Simulation summary

defect chalcopyrite ZnGa₂Se₄, +3% biaxial strain in the (001) plane, other dimensions held by DFT-PBE (remark: doubtful) → one-third of the trace of the high-frequency dielectric tensor 7.565, long-wavelength index of refraction (isotropic average) 2.750